| crystal | space group | case | method | energy relative to the unstrained structure [meV per atom] | direction-averaged in-plane stress σip (positive for tension) [GPa] |
|---|---|---|---|---|---|
| Pb4GeS5 | I4 | -0.8% biaxial strain in the (001) plane | PET-OMAD-S (machine-learned potential) | 1.461 | -1.202 |